| Compound | Space group | System | Functional | Result |
|---|---|---|---|---|
| CdInPSe | R3m | (11-20) surface, 10.5 Å film | EV93 | ionisation energy 5.18 eV |
| ScNbO4 | C2/c | - | PBEsol | bulk modulus 163 GPa |
| B1 ScS | - | Mn(Sc), sublattice concentration 1/16 | SOGGA | substitution energy 2.95 eV |
| Cs2BiCl5 | I4mm | - | HSE06 | calculated widest band gap in the vicinity of the Fermi level 4.396 eV; calculated highest occupied to lowest unoccupied eigenvalue gap 4.396 eV |